compound & system & method & remark & one-third of the trace of the ¹⁷O hyperfine tensor [MHz] & principal value of A(¹⁷O) with the smallest magnitude [MHz] & intermediate-magnitude principal component of the oxygen-17 hyperfine interaction [MHz] & principal ¹⁷O hyperfine coupling constant of largest magnitude [MHz] \\
\hline
amorphous InGaZnO4 (cooled at 3 K/ps) & O atom (neighbours Ga at 1.83 Å (which has 4 O), Zn at 1.87 Å (3 O), In at 2.16 Å (4 O); 2.63 Å from the defect) at an O vacancy holding two H (charge +1; as H2; the missing O was bonded to 1 In, 1 Ga and 1 Zn; nearest metals In at 2.1 Å, Zn at 2.4 Å, Zn at 2.9 Å, Ga at 3.0 Å and Ga at 3.2 Å) & r2SCAN & not checked against measurements; a learned potential made the glass; it may ionize in a larger cell; this form is never the stable one in HSE06 & -100 & -92.0 & -93.0 & -114 \\